In4AlP4Sb (space group Imm2), +3% biaxial strain in the (001) plane
functional: DFT (r2SCAN)
volume: 26.9 Å³/atom

monoclinic O₃W (space group #14), shear strain of +4.5% between the [010] and [001] directions
functional: DFT (PBEsol)
mean electron mass: 0.40 m_e
experiment: unstrained O3W (P21/c): electron mass 0.9 m_e (298 K, approximate value)

AlGaZn₂ (space group #12)
functional: PET-MAD-S 1.6 (machine-learned potential)
energy of formation: 0.06 eV/atom

AgAuCuSn₂ (space group #156)
functional: HISS
calculated band gap: 0.00 eV